Relaxed structures from a DFT study of CH3CC adsorbed on Al-terminated NiAl(100)

They can include metastable forms and reference structures, such as a clean host or a free molecule. Learned potentials proposed many of the starting structures, and made any amorphous part.

A slab (Al48C3H3Ni36), relaxed in rev-vdW-DF2 with the first 48 atoms held:
90
Lattice="10.3862 0 0 -3.9947 9.5872 0 0 0 25" pbc="T T F"
Al 1.997 0.4 6
Al 5.992 1.198 6
Al -0.399 1.997 6
Al 3.595 2.796 6
Al 7.59 3.595 6
Al 1.198 4.394 6
Al 5.193 5.193 6
Al -1.198 5.992 6
Al 2.796 6.791 6
Al 6.791 7.59 6
Al 0.399 8.389 6
Al 4.394 9.188 6
Ni 0 0 7.44
Ni 3.995 0.799 7.44
Ni 7.989 1.598 7.44
Ni 1.598 2.397 7.44
Ni 5.593 3.196 7.44
Ni -0.799 3.995 7.44
Ni 3.196 4.794 7.44
Ni 7.19 5.593 7.44
Ni 0.799 6.392 7.44
Ni 4.794 7.19 7.44
Ni -1.598 7.989 7.44
Ni 2.397 8.788 7.44
Al 1.997 0.4 8.881
Al 5.992 1.198 8.881
Al -0.399 1.997 8.881
Al 3.595 2.796 8.881
Al 7.59 3.595 8.881
Al 1.198 4.394 8.881
Al 5.193 5.193 8.881
Al -1.198 5.992 8.881
Al 2.796 6.791 8.881
Al 6.791 7.59 8.881
Al 0.399 8.389 8.881
Al 4.394 9.188 8.881
Ni 0 0 10.321
Ni 3.995 0.799 10.321
Ni 7.989 1.598 10.321
Ni 1.598 2.397 10.321
Ni 5.593 3.196 10.321
Ni -0.799 3.995 10.321
Ni 3.196 4.794 10.321
Ni 7.19 5.593 10.321
Ni 0.799 6.392 10.321
Ni 4.794 7.19 10.321
Ni -1.598 7.989 10.321
Ni 2.397 8.788 10.321
Al 5.21 5.18 11.747
Al 2.777 6.802 11.747
Al 6.816 7.578 11.74
Al 4.373 9.206 11.74
Al 2.011 0.389 11.773
Al 5.983 1.208 11.785
Al -0.414 2.006 11.773
Al 3.599 2.794 11.781
Al 7.591 3.599 11.789
Al 1.194 4.397 11.781
Al -1.186 5.987 11.785
Al 0.403 8.392 11.789
Ni 3.221 4.831 13.149
Ni 4.803 7.204 13.11
Ni 6.363 9.544 13.132
Ni 1.593 2.389 13.187
Ni 7.179 5.62 13.234
Ni 2.426 8.789 13.234
Ni 3.989 0.818 13.297
Ni 7.965 1.605 13.28
Ni 5.577 3.206 13.312
Ni -0.779 3.997 13.297
Ni 0.814 6.381 13.312
Ni -1.582 7.97 13.28
Al 1.955 0.32 14.639
Al 5.98 1.179 14.648
Al -0.455 1.928 14.639
Al 7.585 3.63 14.633
Al 5.175 5.267 14.6
Al -1.212 5.974 14.648
Al 2.871 6.802 14.6
Al 6.745 7.609 14.603
Al 0.433 8.397 14.633
Al 4.429 9.153 14.603
Al 3.591 2.881 14.701
Al 1.278 4.423 14.702
C 1.395 2.091 15.346
C 2.1 3.149 16.059
C 2.134 3.2 17.564
H 2.711 4.065 17.925
H 2.591 2.284 17.981
H 1.113 3.271 17.981

A slab (Al48C3H3Ni36), relaxed in rev-vdW-DF2 with the first 48 atoms held:
90
Lattice="10.3862 0 0 -3.9947 9.5872 0 0 0 25" pbc="T T F"
Al 1.997 0.4 6
Al 5.992 1.198 6
Al -0.399 1.997 6
Al 3.595 2.796 6
Al 7.59 3.595 6
Al 1.198 4.394 6
Al 5.193 5.193 6
Al -1.198 5.992 6
Al 2.796 6.791 6
Al 6.791 7.59 6
Al 0.399 8.389 6
Al 4.394 9.188 6
Ni 0 0 7.44
Ni 3.995 0.799 7.44
Ni 7.989 1.598 7.44
Ni 1.598 2.397 7.44
Ni 5.593 3.196 7.44
Ni -0.799 3.995 7.44
Ni 3.196 4.794 7.44
Ni 7.19 5.593 7.44
Ni 0.799 6.392 7.44
Ni 4.794 7.19 7.44
Ni -1.598 7.989 7.44
Ni 2.397 8.788 7.44
Al 1.997 0.4 8.881
Al 5.992 1.198 8.881
Al -0.399 1.997 8.881
Al 3.595 2.796 8.881
Al 7.59 3.595 8.881
Al 1.198 4.394 8.881
Al 5.193 5.193 8.881
Al -1.198 5.992 8.881
Al 2.796 6.791 8.881
Al 6.791 7.59 8.881
Al 0.399 8.389 8.881
Al 4.394 9.188 8.881
Ni 0 0 10.321
Ni 3.995 0.799 10.321
Ni 7.989 1.598 10.321
Ni 1.598 2.397 10.321
Ni 5.593 3.196 10.321
Ni -0.799 3.995 10.321
Ni 3.196 4.794 10.321
Ni 7.19 5.593 10.321
Ni 0.799 6.392 10.321
Ni 4.794 7.19 10.321
Ni -1.598 7.989 10.321
Ni 2.397 8.788 10.321
Al -0.378 1.983 11.741
Al 7.568 3.61 11.742
Al 2.012 0.39 11.797
Al 5.979 1.205 11.763
Al 3.596 2.796 11.798
Al 1.211 4.388 11.763
Al 5.18 5.202 11.798
Al -1.209 6.002 11.763
Al 2.814 6.779 11.765
Al 6.792 7.589 11.798
Al 0.381 8.401 11.773
Al 4.405 9.179 11.763
Ni -0.001 0.004 13.243
Ni 8.015 1.636 13.153
Ni 1.594 2.397 13.243
Ni 5.6 3.194 13.247
Ni -0.824 3.956 13.153
Ni 7.195 5.587 13.247
Ni 0.809 6.405 13.171
Ni 2.388 8.775 13.17
Ni 4.019 0.774 13.364
Ni 3.171 4.82 13.354
Ni 4.761 7.203 13.354
Ni -1.565 7.977 13.365
Al 1.97 0.418 14.649
Al 6.068 1.197 14.591
Al -0.412 2.006 14.607
Al 3.595 2.801 14.642
Al 7.604 3.586 14.607
Al 1.126 4.393 14.592
Al -1.168 5.923 14.591
Al 6.787 7.589 14.642
Al 4.368 9.256 14.591
Al 5.217 5.177 14.65
Al 2.744 6.827 14.659
Al 0.434 8.367 14.692
C 1.449 7.695 16.263
C 2.323 7.117 16.942
H 3.214 5.454 17.914
H 4.215 6.926 17.886
C 3.183 6.553 17.977
H 2.797 6.835 18.97
